Hf2Pt (Fd-3m): theory against experiment

Lattice constant a
- measured: 12.461 Å (Ti2Ni type)
- calculated, r2SCAN: 12.45 Å